First-principles data

r²SCAN with HSE06 band edges gives an interstitial copper atom in Mo2O4(P2O7) (space group No. 62) (remark: further charges may be stable) a unpaired electrons (charge +2) of 1, a unpaired electrons (charge +1) of 0.00 and a unpaired electrons (charge 0) of 1.

r²SCAN with HSE06 band edges gives interstitial Ga in Ga4SnO7 (space group Pmn21) (remark: further charges may be stable) a unpaired electrons (charge +3) of 0.00, a unpaired electrons (charge +2) of 1 and a unpaired electrons (charge +1) of 0.00.

r²SCAN+rVV10 with HSE06 band edges gives Te vacancy in Ba6Te3SeS2 (space group C2/m) (site 2a at 0 0 0) (remark: further charges may be stable) a unpaired electrons (charge +2) of 0.00 and a unpaired electrons (charge +1) of 1.

r²SCAN with HSE06 band edges predicts that titanium-site vanadium in TiSn2O4 (space group No. 135) has a unpaired electrons (charge +1) of 0.00, a unpaired electrons (charge 0) of 1 and a unpaired electrons (charge -1) of 2.